Simulation summary

Ge1 O8 Si2 Sn1 [P-4m2, no. 115], (1+1) SL
functional: DFT (LDA)
remark: doubtful
directionally averaged hole effective mass (harmonic mean): 2.268 m0

F4 Sr1 Zn1 [P4/mmm, no. 123]
functional: PBEsol+D3(BJ)
remark: doubtful
directionally averaged hole effective mass (harmonic mean): 1.786 m0

Al1 As2 In3 P2 [Amm2, no. 38], (1+1) SL
functional: DFT-PBE
directionally averaged hole effective mass (harmonic mean): 0.087 m0

Al1 As4 Ga1 In2 [Pmm2, no. 25]
functional: GLLB-SC
directionally averaged hole effective mass (harmonic mean): 0.131 m0